First-principles data

compound  space group  method  remark  formation energy referenced to the Pm phases of RuNiGeSi and RuNiSnSi [meV/atom]
Ru2Ni2SnGeSi2  Pm  DFT (r2SCAN)  doubtful: the cell and its end members may not have kept one structure  50.32